[HSE] TaVS8 in P422, in the unit cell of TaNbS8 (remark: doubtful): largest local spin magnetic moment μ_spin = 1.666 μB